Simulation summary

Crystal  Space group  Theory  ħω_p [eV]  Square root of the mean-square Fermi velocity [×10⁵ m/s]  λ × ρ$_0$ [×10⁻¹⁶ Ω m²]  Lowest plasma frequency ω$_p$ [eV]  ω$_p$,max [eV]  Resistivity scaling figure of merit ρλ for the best axis [×10⁻¹⁶ Ω m²]
Sn$_2$Au$_8$Pd  Immm  r²SCAN  5.60  8.18  13.3  4.96  5.94  12.0
Ag$_3$Mg$_2$Y  P4/mmm  r²SCAN  6.22  8.47  11.5  5.74  6.44  10.6
SnZnAg$_2$Sr  Imm2  r²SCAN  4.88  8.37  18.1  4.37  5.25  15.8
Ti6Fe5Pt  Cmmm  r²SCAN  4.37  3.95  12.0  4.27  4.48  11.4
RhCo$_3$  P6$_3$/mmc  r²SCAN  5.60  4.51  8.57  5.36  6.03  5.99
Ba4Pd3Ag  Pmm2  r²SCAN  2.89  4.89  30.9  2.65  3.20  26.7
ThCr2Si2-type Co$_2$SrSi$_2$  -  r²SCAN  3.72  5.29  19.6  3.37  4.33  17.1
BiNi$_2$La$_5$  I4/mcm  r²SCAN  2.09  2.40  29.3  1.90  2.18  27.1